r2SCAN+rVV10 predicts that La3AuN (lanthanum gold nitride) (No. 127) has a width of the energy range where the principal components of Re ε differ in sign of 0.00 eV and a mean ε2 over 800–2500 nm (interband only, no Drude term) of 31. r²SCAN predicts that CeYCu2O2Te2 (No. 99) has a m_e* (DOS) of 2.1 m0, an effective conduction band density of states (300 K) of 7.8e+19 cm⁻³, an energy difference from the first conduction band to the next with the same spin of 0.14 eV, an effective mass of a hole (m*_h) of 45 m0, a m_h* (DOS) of 15 m0 and an effective density of states for holes at T = 300 K of 1.5e+21 cm⁻³. HSE06 predicts that SrMnF6 (strontium manganese fluoride) (No. 166) has a calculated E_gap of 5.18 eV. r²SCAN gives SrTiGeO5 (No. 15) a mean Sr Bader volume of 16.2 Å3, a mean Ti Bader volume of 6.9 Å3, a mean Ge Bader volume of 7.8 Å3 and a mean O Bader volume of 14.2 Å3.